Computed values

r2SCAN+rVV10 run on rhombohedral SnPbLa2O6 (space group R-3, No. 148) finished: lowest optical phonon frequency at Γ (imaginary shown as negative) = 82.85 cm^-1
DFT-PBEsol run on wurtzite SiC, +1.5% (0001) biaxial strain, out-of-plane dimension fixed finished: lowest optical phonon frequency at Γ (imaginary shown as negative) = 254.1 cm^-1
DFT-PBE run on cubic SnBaN3 (space group Pm-3m, No. 221), at a pressure of 1.5 GPa finished: lowest optical phonon frequency at Γ (imaginary shown as negative) = 117.8 cm^-1
MACE-MPA-0 (machine-learned potential) run on KTi2CP (space group P4mm), -0.75% biaxial strain in the (110) plane finished: lowest optical phonon frequency at Γ (imaginary shown as negative) = 93.11 cm^-1
PET-MAD-S 1.6 (machine-learned potential) run on orthorhombic Cu2ClBr (space group Amm2, No. 38) finished: lowest optical phonon frequency at Γ (imaginary shown as negative) = -35.88 cm^-1
DFT-PBEsol run on delta-WN (space group P-6m2, No. 187), uniaxial [1-100] strain of +3.6% finished: lowest optical phonon frequency at Γ (imaginary shown as negative) = 442.3 cm^-1
PET-OMat-S (machine-learned potential) run on hexagonal AlTi (space group P-6m2, No. 187), +3% (0001) biaxial strain, out-of-plane dimension fixed finished: lowest optical phonon frequency at Γ (imaginary shown as negative) = 175.4 cm^-1
DFT-PBEsol run on PbAs2O6 (space group P-31m), on the lattice of HgAs2O6 finished: lowest optical phonon frequency at Γ (imaginary shown as negative) = 104.4 cm^-1
SevenNet-0 (machine-learned potential) run on TiCo2Al (space group P4/mmm) finished: lowest optical phonon frequency at Γ (imaginary shown as negative) = 109.7 cm^-1
PBE+D4 run on tetragonal ZnHgTe2 (space group P-4m2, No. 115), uniaxial [110] strain of -0.75% finished: lowest optical phonon frequency at Γ (imaginary shown as negative) = -102.0 cm^-1
Tersoff (force field) run on monoclinic GeSi3 (space group P2/m, No. 10), +1% strain along [100], no Poisson relaxation finished: lowest optical phonon frequency at Γ (imaginary shown as negative) = 132.3 cm^-1
GFN1-xTB (tight binding) run on trigonal Al2Ga4P3As3 (space group P3m1, No. 156) finished: lowest optical phonon frequency at Γ (imaginary shown as negative) = 34.61 cm^-1